First-principles data

RuPtNi3Al5(110) surface in P4mm (6.3 Å thick layer) was studied in hybrid DFT (HSE06) (remark: doubtful: it includes the strain energy of another functional's geometry), where its surface formation energy equals 1.8 J/m2.